When gaseous Ta(iPr)Cl4 (name: tetrachloro(isopropyl)tantalum) is calculated with ωB97M-V//ωB97X-D3(BJ), the tantalum 5d content of the orbital containing the added electron in the relaxed negative ion is 73 %, the chlorine 3p content of the orbital containing the added electron in the relaxed negative ion is 19 %, the fraction of the excess-electron orbital not spanned by the occupied free-atom shells at the anion equilibrium geometry is 6 % and the root-mean-square orbital radius r<sub>rms</sub> of the excess electron (relaxed anion) is 1.7 Å.
When gaseous Ta(OH) (name: hydroxotantalum) is calculated with ωB97M-V//ωB97X-D3(BJ), the tantalum 5d content of the orbital containing the added electron in the relaxed negative ion is 82 %, the fraction of the excess-electron orbital not spanned by the occupied free-atom shells at the anion equilibrium geometry is 14 % and the root-mean-square orbital radius r<sub>rms</sub> of the excess electron (relaxed anion) is 1.7 Å.